Q: What does DFT-r2SCAN give for Ga6N2P3As (P3m1)?
A: The lowest optical phonon at the zone centre (negative if imaginary) is 46.92 cm⁻¹.

Q: What does DFT-r2SCAN give for In2Al2N3As (Pmm2)?
A: The lattice constant a is 3.417 Å, the lattice constant b is 3.585 Å, the lattice constant c is 10.02 Å, the density is 5.421 g/cm³ and the mean distance to the nearest neighbour is 2.060 Å.

Task: estimate the revTPSS result for Ti3In (Pm-3n) (remark: doubtful: it includes the strain energy of another functional's geometry).
Answer: formation energy -0.18 eV/atom

Task: estimate the DFT-PBEsol result for Cu2ZnSiSSe3 (Cm) (-0.8% (001) biaxial strain).
Answer: lowest optical phonon at the zone centre (negative if imaginary) 64.49 cm⁻¹

Task: estimate the r2SCAN+rVV10 result for GeSn2S6 (R-3) (remark: doubtful: it includes the strain energy of another functional's geometry).
Answer: formation energy -0.50 eV/atom

Q: What does DFT-PBEsol give for Hf2InC (R-3m)?
A: The density of states within about 0.2 eV of the Fermi level is 0.246 states/eV per atom, the mean Fermi velocity is 6.198 10⁵ m/s, the Drude plasma energy (mean over directions) is 4.132 eV, the Drude plasma energy (in the basal plane) is 4.805 eV, the Drude plasma energy (along c) is 2.243 eV and the resistivity times mean free path, ρλ (mean over directions) is 19.83 10⁻¹⁶ Ω m².

Q: What does mBEEF give for GaAl4As4Bi (I-4m2)?
A: The electron effective mass is 0.11 m_e.

Q: What does DFT-PBEsol give for NaAg3Cl2I2 (C2)?
A: The transverse speed of sound in a polycrystal is 0.814 km/s and the elastic Debye temperature is 88.29 K.